Task: estimate the r2SCAN+rVV10 result for B1 Se3 V1 (#148) (at 300 K).
Answer: ω at 50% κph accumulation (100 nm grains) 64 cm-1 and ω at 90% κph accumulation (100 nm grains) 152 cm-1